Computed values

Fm-3m GeTe(111) on P63/mmc WS2(0001) / r2SCAN+rVV10 with HSE06 band edges / valence-band edge of GeTe above that of WS2: 1.04 eV / conduction-band edge of GeTe above that of WS2: -0.18 eV
cubic InAs(110)/chalcopyrite CuAlTe2(110) junction / r2SCAN+rVV10 (remark: this method missed its lab check) / conduction-band edge of InAs above that of CuAlTe2: -1.81 eV